First-principles data

rev-vdW-DF2 predicts that atomic H adsorbed on Ir(211) precovered with 1.6 acac per nm² (1.82 nm² cell, acac: acetylacetonate) (remark: the layer has a lower arrangement that the search missed; the search may have missed a lower arrangement of the layer) has a shortest bond from adsorbate H to surface Ir of 1.80 Å.